Computed values

cubic CdO (space group Fm-3m) by DFT (PBE) => unit-cell parameter a 4.768 Å [measured: a = 4.695 Å (298 K)]